Simulation summary

## LiMg2Mn3O8 [R3m]
GGA-PBEsol results
formation enthalpy: -2.17 eV/atom

## orthorhombic WHfO5 [Pmma]
r2SCAN meta-GGA results
remark: doubtful: it includes the strain energy of another functional's geometry
formation enthalpy: -2.89 eV/atom

## orthorhombic ZrZn2Cu4GeS8 [Amm2]
PET-MAD-S 1.6 (machine-learned potential) results
formation enthalpy: -0.78 eV/atom

## Ba4Zn2AsPBi2 [Cm]
PBE+D3 results
remark: doubtful: it includes the strain energy of another functional's geometry
formation enthalpy: -0.81 eV/atom

## trigonal SnCdPbTe3 [P3m1]
PET-MAD-S 1.6 (machine-learned potential) results
formation enthalpy: -0.41 eV/atom

## orthorhombic calcium chloride [Pnnm]
MACE-MPA-0+D3(BJ) (machine-learned potential) results
formation enthalpy: -2.65 eV/atom
lab value: formation enthalpy -190 kcal/mol

## LiIO3 [P63]
WC results
remark: doubtful: it includes the strain energy of another functional's geometry
formation enthalpy: -0.85 eV/atom
lab value: formation enthalpy -120.31 kcal/mol (298 K)

## orthorhombic NbCr5C6 [Pmmm]
DFT-LDA results
remark: doubtful: it includes the strain energy of another functional's geometry
formation enthalpy: 0.01 eV/atom

## monoclinic Sc3GaN4 [Pm]
PET-OMat-S (machine-learned potential) results
formation enthalpy: -1.43 eV/atom

## orthorhombic germanium selenide, 2D sheet, layer number N = 1
rev-vdW-DF2 results
formation enthalpy: -0.13 eV/atom

## rhombohedral In2NSb [R3m]
PBEsol+D3(BJ) results
remark: doubtful: it includes the strain energy of another functional's geometry
formation enthalpy: 0.28 eV/atom

## cubic Ti4Ca3BaO12 [Im-3m]
GGA-PBE results
formation enthalpy: -3.08 eV/atom

## orthorhombic HgAuTeI [Pmma]
GGA-PBEsol results
formation enthalpy: -0.13 eV/atom

## trigonal AlIn2PSb2 [P3m1]
PET-MAD-S 1.6 (machine-learned potential) results
formation enthalpy: -0.22 eV/atom

## rhombohedral AlIn3O6 [R3]
GGA-PBE results
remark: doubtful: it includes the strain energy of another functional's geometry
formation enthalpy: -1.84 eV/atom

## wolframite-type scandium tantalate
MACE-MPA-0+D3(BJ) (machine-learned potential) results
formation enthalpy: -3.41 eV/atom

## tetragonal NiCo2Fe [I-4m2]
GGA-PBEsol results
formation enthalpy: -0.01 eV/atom

## Sr2ZrSnO6 [Fm-3m]
GGA-PBE results
formation enthalpy: -2.72 eV/atom

## monoclinic NbTaSc2O8 [Cm]
r2SCAN meta-GGA results
formation enthalpy: -3.32 eV/atom

## orthorhombic SnO (tin monoxide) [Pmn21], 2D sheet, layer number N = 1
SCAN results
remark: doubtful: it includes the strain energy of another functional's geometry
formation enthalpy: -1.29 eV/atom

## In4ScAlN6 [P3m1]
PET-MAD-S 1.6 (machine-learned potential) results
formation enthalpy: -0.61 eV/atom

## PtNi5 [Pmmm]
GGA-PBE results
formation enthalpy: -0.02 eV/atom

## monoclinic WMn3Co4P4 [Pm]
MACE-MPA-0 (machine-learned potential) results
formation enthalpy: -0.61 eV/atom

## rhombohedral ZnAgLi6 [R-3m]
GGA-PBEsol results
formation enthalpy: -0.10 eV/atom

## InGaAl2SbAs3 [Pm]
GGA-PBEsol results
formation enthalpy: -0.22 eV/atom

## orthorhombic InAlSc3N5 [Imm2]
GGA-PBEsol results
formation enthalpy: -1.41 eV/atom

## CdScInSe4 [P222]
GGA-PBE results
formation enthalpy: -0.87 eV/atom

## rock-salt vanadium carbide [Fm-3m]
r2SCAN+rVV10 results
remark: doubtful: it includes the strain energy of another functional's geometry
formation enthalpy: -0.60 eV/atom
lab value: formation enthalpy -24.35 kcal/mol (298 K, sample of questionable purity and stoichiometry, combustion calorimetry)

## rhombohedral Al5P3N2 [R3m]
GGA-PBE results
formation enthalpy: -0.61 eV/atom

## rutile WO2 [P42/mnm]
r2SCAN meta-GGA results
remark: doubtful: it includes the strain energy of another functional's geometry
formation enthalpy: -2.01 eV/atom
lab value: WO2 (monoclinic, P21/c): formation enthalpy -590 kJ/mol

## MgZnGe2O6 [R3]
GGA-PBE results
formation enthalpy: -1.85 eV/atom

## hexagonal CsCaBr3 (cesium calcium bromide) [P63/mmc]
r2SCAN meta-GGA results
formation enthalpy: -2.34 eV/atom